First-principles data

Calculations on the removal of one surface atom as SiCl(g) on 2.0 HCl nm⁻² on initially bare Si(111) with the (2×2) adatom–rest-atom reconstruction (1.53 nm² slab cell) with rev-vdW-DF2//r²SCAN+rVV10 (remark: not checked against measurements; a rebuilt layer, which a real surface needn't reach; an upper bound) yield a removal energy at the easiest site found, with any ligands taken from the surface of 4.61 eV. Calculations on the removal of one surface atom as GeCl2(g) on Ge(111) bearing one Cl per top Ge atom, following adsorption of 1.6 Cl per nm² (1.25 nm² slab cell) with RPBE//r²SCAN+rVV10 (remark: not checked against measurements; a rebuilt layer, which a real surface needn't reach; an upper bound) yield a removal energy at the easiest site found, with any ligands taken from the surface of -0.31 eV.